According to r2SCAN meta-GGA, a (100)-oriented surface of SnPb3Se4 [I4/mmm] (t_film = 9.1 Å) has a theoretical band gap of 0.65 eV.
At the r2SCAN+D3(BJ)+SOC level, the (110) surface of MgZrPtPd [F-43m] (6.9 Å film) shows a theoretical band gap of 0.00 eV.